DFT results

Calculations on the (010) surface of FeNiB2 (Pmc21) (3.9 Å film) with DFT-PBEsol (remark: doubtful) yield an average distance from each atom to its closest neighbor of 1.862 angstrom, a slab thickness between the outermost nuclei of 2.663 angstrom and a minimum nearest-neighbour distance of 1.717 angstrom.
Calculations on MoCrC2 (P-3m1, no. 164) with DFT-PBEsol yield a C13 of 224.6 GPa, a C33 of 804.3 GPa, a C44 of 312.9 GPa, a Poisson's ratio (Voigt–Reuss–Hill average) of 0.225, a longitudinal wave speed cL in a polycrystal of 9.397 km s⁻¹ and a S-wave velocity of the polycrystalline material of 5.600 km s⁻¹.
Calculations on the (110) surface of L10 AuCu (P4/mmm) (4.0 Å film) with DFT-PBEsol yield a calculated band gap Eg of 0.00 eV.
With DFT-PBEsol, we obtain for NbW (Cmmm, no. 65) a lattice parameter a of 3.195 angstrom, a unit-cell parameter b of 4.523 angstrom, a c-axis lattice parameter of 4.537 angstrom, a calculated density of 14.02 g cm⁻³, an average distance from each atom to its closest neighbor of 2.769 angstrom and a minimum nearest-neighbour distance of 2.769 angstrom.
Calculations on the neutral nitrogen vacancy (site 2 of 6) in YScIn2Al2N6 (P3m1, no. 156) (36-atom cell) with DFT-PBEsol yield a calculated max. energy gap near EF of 0.917 eV and a calculated ε(lowest unoccupied) − ε(highest occupied) of 0.000 eV.
Calculations on Ti3Co4Al5 (Pm) with DFT-r2SCAN yield a near-Fermi-level density of states (DOS, window half-width ≈ 0.4 eV) of 0.677 states/eV per atom.
Calculations on an ultrathin sheet of GaAsP2Se6 (R3, no. 146) (1 layer) with optB88-vdW yield a calculated band gap Eg of 0.97 eV.
With DFT-PBE, we obtain for Co2CdSi(110) (P4/mmm, no. 123) (5.9 Å film) an average distance from each atom to its closest neighbor of 2.430 angstrom, a slab thickness between the outermost nuclei of 4.392 angstrom and a minimum nearest-neighbour distance of 2.256 angstrom.